C10H14CoN8O2 (#12); r²SCAN+rVV10; hole mass (along b): 8.9 m_e; hole mass (along a): 24 m_e
C6H5AgN2O2S (P21/c); r²SCAN+rVV10; mean Bader basin volume (Ag): 19.9 Å³; mean Bader basin volume (C): 7.9 Å³; mean Bader basin volume (O): 15.4 Å³; mean Bader basin volume (N): 14.1 Å³; mean Bader basin volume (H): 5.5 Å³; mean Bader basin volume (S): 18.9 Å³